Computed values

Compound & Symmetry & Case & Method & Remark & Result \\
\hline
CuPdAu7 & P312 & - & r2SCAN & - & density of states within about 0.4 eV of the Fermi energy 0.298 states/eV per atom; mixing energy relative to Pd2Au7 and Cu2Au7 in the P-31m structure -6.002 meV/atom \\
monoclinic Mo5Ge3 & C2/c, monoclinic & Pb at the Mo position (Pb_Mo) (6-fold site), 1 of 20 replaced & PBEsol & - & density of states within about 0.4 eV of the Fermi energy 0.725 states/eV per atom \\
tetragonal Nb5Se4 & I4/m, tetragonal & La at the Nb position (La_Nb) (7-fold site), 1 of 15 replaced & PBEsol & - & density of states within about 0.4 eV of the Fermi energy 0.541 states/eV per atom \\
tetragonal InPd5Sb & P4/mmm, tetragonal & - & PBEsol & - & density of states within about 0.4 eV of the Fermi energy 0.224 states/eV per atom \\
tetragonal Ir3Fe & P4/mmm, tetragonal & Be at the Ir position (Be_Ir) (site 1 of 2), 1 of 24 replaced & PBEsol & - & density of states within about 0.4 eV of the Fermi energy 1.040 states/eV per atom; M_tot per cell 0.002 μB; largest on-site spin moment 2.296 μB \\
MgSc3N & P1 & - & PBEsol & - & density of states within about 0.4 eV of the Fermi energy 0.975 states/eV per atom \\
tetragonal Pd5MnAs & P4/mmm, tetragonal & Ge at the As position (Ge_As), 1 of 4 replaced & HISS & - & density of states within about 0.4 eV of the Fermi energy 0.228 states/eV per atom; DOS spin polarization near E_F 13.07 %; M_tot per cell 18.81 μB; largest on-site spin moment 4.610 μB \\
trigonal Ru6NbTa2Ti3 & P-3m1, trigonal & W at the Ta position (W_Ta), 1 of 8 replaced & HSE06 & - & density of states within about 0.4 eV of the Fermi energy 0.708 states/eV per atom \\
hexagonal Pt2Ca & P63/mmc, hexagonal & - & HSE06 & - & density of states within about 0.4 eV of the Fermi energy 0.368 states/eV per atom \\
tetragonal ordered Mg0.75Zn0.25Pt & I4/mmm, tetragonal & neutral Mg on the Zn site (Mg_Zn), 32-atom simulation cell & r2SCAN+SOC & - & density of states within about 0.4 eV of the Fermi energy 0.230 states/eV per atom \\
tetragonal ZrMg14Ca & P4/mmm, tetragonal & neutral vacant Mg site (Va_Mg) (site 1 of 5), 32-atom simulation cell & PBEsol & - & density of states within about 0.4 eV of the Fermi energy 0.594 states/eV per atom \\
monoclinic ZnZr4O2 & P21/m, monoclinic & neutral Zr on the Zn site (Zr_Zn), 28-atom simulation cell & HSEsol & - & density of states within about 0.4 eV of the Fermi energy 0.393 states/eV per atom \\
beta-Mn-type Al2Mo3C & - & Mg at the Mo position (Mg_Mo), 1 of 12 replaced & OFR2 & - & density of states within about 0.4 eV of the Fermi energy 0.546 states/eV per atom \\
IrCo7Si8 & R3 & Mn substituting for Co (site 3 of 3), 1 in 14 & HSE06 & - & density of states within about 0.4 eV of the Fermi energy 0.235 states/eV per atom \\
orthorhombic W2CaB6 & Immm, orthorhombic & C at the B position (C_B) (8-fold site), 1 of 18 replaced & HSE06 & - & density of states within about 0.4 eV of the Fermi energy 0.183 states/eV per atom \\
Ti4NiCu & P4/mmm & Mn substituting for Ni, 1 in 4 & HSE06 & - & density of states within about 0.4 eV of the Fermi energy 0.522 states/eV per atom \\
tetragonal Al4Zn3La2Mg & P-4m2, tetragonal & neutral Zn interstitial (Zn_i), 30-atom simulation cell & LDA & - & density of states within about 0.4 eV of the Fermi energy 0.292 states/eV per atom \\
orthorhombic V4C3 & Cmmm, orthorhombic & neutral vacant vanadium site (Va_V) (5-fold site), 28-atom simulation cell & optB88-vdW & - & density of states within about 0.4 eV of the Fermi energy 0.572 states/eV per atom \\
monoclinic Al2AuZr2 & C2/m, monoclinic & Ga at the Au position (Ga_Au), 1 of 6 replaced & HSE06 & - & density of states within about 0.4 eV of the Fermi energy 0.415 states/eV per atom \\
tetragonal Zn4IrY5 & P4/mmm, tetragonal & - & vdW-DF2 & - & density of states within about 0.4 eV of the Fermi energy 0.786 states/eV per atom \\
cubic GaCo6MgC2 & Fm-3m, cubic & - & HSEsol & - & density of states within about 0.4 eV of the Fermi energy 0.264 states/eV per atom; DOS spin polarization near E_F 2.60 %; largest on-site spin moment 1.308 μB \\
monoclinic Cu4AgF8 & C2/m, monoclinic & - & r2SCAN & - & density of states within about 0.4 eV of the Fermi energy 0.368 states/eV per atom; DOS spin polarization near E_F -100 %; largest on-site spin moment 0.626 μB \\
monoclinic IrBaO3 & C2/c, monoclinic & - & PBEsol & - & density of states within about 0.4 eV of the Fermi energy 0.596 states/eV per atom \\
orthorhombic Al13Mg3 & Amm2, orthorhombic & neutral vacant Al site (Va_Al) (site 7 of 7), 32-atom simulation cell & AM05 & doubtful: the k-mesh, or the interpolation on it, may be too coarse & density of states within about 0.4 eV of the Fermi energy 0.367 states/eV per atom \\
hexagonal In3Ni3Mg2 & P63/mcm, hexagonal & Ge at the In position (Ge_In), 1 of 12 replaced & HSE06 & - & density of states within about 0.4 eV of the Fermi energy 0.261 states/eV per atom \\
monoclinic GaBa2Te4 & P21/m, monoclinic & P at the Te position (P_Te) (site 2 of 3), 1 of 16 replaced & HSE06 & doubtful: the k-mesh, or the interpolation on it, may be too coarse & density of states within about 0.4 eV of the Fermi energy 0.230 states/eV per atom \\
orthorhombic CuBa2Ge3 & Fmmm, orthorhombic & - & HSE12s & - & density of states within about 0.4 eV of the Fermi energy 0.237 states/eV per atom \\
Zr2C & C2/m & - & HSE06 & - & density of states within about 0.4 eV of the Fermi energy 0.450 states/eV per atom \\
tetragonal Ba2GeBi5 & I4mm, tetragonal & neutral vacant Bi site (Va_Bi) (5-fold site), 32-atom simulation cell & TPSS & - & density of states within about 0.4 eV of the Fermi energy 0.489 states/eV per atom \\
Mg2AuAg & Fm-3m & Cd substituting for Au, 1 in 16 & r2SCAN & - & density of states within about 0.4 eV of the Fermi energy 0.270 states/eV per atom \\
orthorhombic CoHfSi & Pnma, orthorhombic & Ag at the Hf position (Ag_Hf), 1 of 8 replaced & PBEsol & - & density of states within about 0.4 eV of the Fermi energy 0.693 states/eV per atom \\
monoclinic MoW2TaS8 & Cm, monoclinic & neutral Mo on the W site (Mo_W) (site 2 of 2), 24-atom simulation cell & r2SCAN+D3(BJ) & - & density of states within about 0.4 eV of the Fermi energy 0.237 states/eV per atom \\